Q: What does r2SCAN give for Zn2GeO4 in R-3 (at 300 K)?
A: The median free path of the heat carriers is 49 nm, the median phonon group velocity (heat-carrying modes) is 2.3 km s⁻¹ and the median τ of heat-carrying phonons is 15 ps.

Q: What does r2SCAN give for BaEu2ZnO5 in Pnma, orthorhombic?
A: The rms displacement of Ba along the a axis at 298 K is 0.091 Å, the root mean square displacement (RMSD) of Ba along the crystallographic b axis at 298 K is 0.089 Å, the u_rms,∥c(Ba, 298 K) is 0.103 Å, the rms displacement of Eu along the a axis at 298 K is 0.064 Å, the root mean square displacement (RMSD) of Eu along the crystallographic b axis at 298 K is 0.067 Å and the u_rms,∥c(Eu, 298 K) is 0.066 Å.